With r2SCAN, we obtain for Sr2Zn4In3Ga in P-4m2 a 4s-projected electron count per Ga site in the occupied bands of 1.5, a normalized first moment of the occupied Ga 4s projected density of states about E$_{F}$ of -5.87 eV, a 4p-projected electron count per Ga site in the occupied bands of 2.8 and a normalized first moment of the occupied Ga 4p projected density of states about E$_{F}$ of -2.58 eV. With r2SCAN, we obtain for tetragonal Ta$_{2}$NbGa in P4/mmm, No. 123 a 5d-projected electron count per Ta site in the occupied bands of 3.9, a normalized first moment of the occupied Ta 5d projected density of states about E$_{F}$ of -2.10 eV, a 4d-projected electron count per Nb site in the occupied bands of 4.3, a normalized first moment of the occupied Nb 4d projected density of states about E$_{F}$ of -1.99 eV, a 4s-projected electron count per Ga site in the occupied bands of 1.1 and a normalized first moment of the occupied Ga 4s projected density of states about E$_{F}$ of -7.28 eV. With r²SCAN+rVV10, we obtain for C18H24N2O4 in P-1 a 2p-projected electron count per N site in the occupied bands of 3.6 and a centroid of the occupied N 2p PDOS (E$_{VBM}$ = 0) of -3.51 eV. With r²SCAN+rVV10, we obtain for monoclinic Cs$_{2}$Dy$_{2}$NpS$_{6}$ in C2/m, No. 12 a 3p-projected electron count per S site in the occupied bands of 4.8 and a centroid of the occupied S 3p PDOS (E$_{VBM}$ = 0) of -1.84 eV.